Computed values

compound  symmetry  method  volume [Å³/atom]
Cs₄CrTe₄  I-42m  GGA-PBEsol  46.5
PdAuIn2  P4/mmm  GGA-PBEsol  18.3
La2WMoC3  Cm  r2SCAN meta-GGA  16.5
L12 Fe₃Ni  -  EAM (force field)  10.6
ordered Mg₀.₂₅Cd₀.₅Zn₀.₂₅Te₀.₂₅S₀.₇₅  Cm  PET-OMAD-S (machine-learned potential)  24.9
ScZrS₃  P-6c2  GGA-PBEsol  21.0
CrRu2  C2/m  r2SCAN+rVV10  12.8
ordered Hg₀.₈Mg₀.₁Cd₀.₁Se₀.₈Te₀.₂  C2  r2SCAN meta-GGA  30.5
ScZrCoSi₂  C2/m  r2SCAN meta-GGA  15.8
BaGa₃Al  I4mm  r2SCAN+SOC  22.7
Ga6Te5Se  Cm  r2SCAN+D3(BJ)  29.5
Ba₃Mg₆Pt₃AgAu₂  Fmm2  GGA-PBEsol  23.4
Hf₂TiSnS₄Se₄  C2/m  rev-vdW-DF2  23.3
K₃Ba₆Bi₂SbO₃  C2/m  HSE06 hybrid DFT  31.2
TaRuCuPt₃  R3m  r2SCAN meta-GGA  15.2
BaSr₂S₃  C2/c  GAM  30.2